| crystal | system | method | remark | Al 2p CLS vs. the same atom with the defect absent [eV] |
|---|---|---|---|---|
| Al₂O₃-on-In₀.₅Ga₀.₅As heterostructure with (110) substrate orientation | Al atom (bonded to 4 O at 1.79 to 1.89 Å and 1 F at 1.83 Å; bonded to the added F; 1.4 Å into the amorphous Al2O3 from the interface) at a Ga dangling bond (backed by three As) with added F (charge 0; 0.6 Å into the In0.5Ga0.5As from the interface) in a stack | r2SCAN ΔSCF on HSE06 geometries | atoms' shifts narrowly missed their lab check; one small model of the interface; the alloy is an ordered stand-in; the frozen core made Al's shifts 12% off in test molecules | -0.05 |